{"formula": "Pd4Ag4Au", "sg": "I4/mmm", "xc": "r²SCAN", "incompressibility [GPa]": 142}
{"formula": "cubic double perovskite Ba2YIrO6", "xc": "r²SCAN", "incompressibility [GPa]": 153}
{"formula": "Cs3Tl2Cl9", "sg": "R-3c", "xc": "r²SCAN+rVV10", "incompressibility [GPa]": 18}
{"formula": "Na6IrO6", "sg": "R-3", "xc": "r²SCAN", "incompressibility [GPa]": 49}
{"formula": "La3BeScS7", "sg": "P63", "xc": "r²SCAN", "incompressibility [GPa]": 57}
{"formula": "La6AuTe2", "sg": "P-62m", "xc": "r²SCAN+rVV10", "incompressibility [GPa]": 48}
{"formula": "Sc3Ir4Zn", "sg": "R-3m", "xc": "r²SCAN", "incompressibility [GPa]": 187}
{"formula": "HfIrPd2", "sg": "P4/mmm", "xc": "r²SCAN", "incompressibility [GPa]": 226}
{"formula": "La6FeGe2S14", "sg": "P3", "xc": "r²SCAN", "incompressibility [GPa]": 64}
{"formula": "ScFeGe", "sg": "I4/mmm", "xc": "r²SCAN", "incompressibility [GPa]": 105}
{"formula": "Mg2TiIr5B2", "sg": "P4/mbm", "xc": "r²SCAN", "incompressibility [GPa]": 238}
{"formula": "AgPd2AuF8", "sg": "P-1", "xc": "r²SCAN+rVV10", "incompressibility [GPa]": 58}